{"formula": "CoSi2 on Co/Si-terminated CoSi2(110) (thermal ALD, pulse order: Co(Me-amd)2, Si2H6)", "case": "doses: 10 Pa for 2 s then 100 Pa for 10 s, with 5 s purges, Me-amd: N,N'-dimethylacetamidinate", "xc": "a mean-field microkinetic model on rev-vdW-DF2 (worse than guessing on published processes)", "remark": "this model missed its lab check; the model has no sink for the precursor's carbon, so any that stays limits growth; no growth of CoSi2, with solid C favoured; that may be false, as this functional puts deposition too far uphill", "net Co GPC at 100 °C [atoms/nm²]": 0.019, "net Si GPC at 100 °C [atoms/nm²]": 0.037, "net Co GPC at 200 °C [atoms/nm²]": 0.00, "net Si GPC at 200 °C [atoms/nm²]": 0.00, "net Co GPC at 400 °C [atoms/nm²]": 0.00, "net Si GPC at 400 °C [atoms/nm²]": 0.00}
{"formula": "thermal ALD of Co on Co(0001) from Co(CO)3(NO), then (CH3)2NNH2", "case": "doses: 10 Pa for 2 s then 100 Pa for 10 s, with 5 s purges", "xc": "a mean-field microkinetic model on RPBE//rev-vdW-DF2 (worse than guessing on published processes)", "remark": "this model missed its lab check; the model has no sink for the precursor's carbon, so any that stays limits growth; no growth of Co; that may be false, as this functional puts deposition too far uphill", "net Co GPC at 100 °C [atoms/nm²]": 0.00, "net Co GPC at 200 °C [atoms/nm²]": 0.00, "net Co GPC at 300 °C [atoms/nm²]": 0.00, "net Co GPC at 400 °C [atoms/nm²]": 0.00}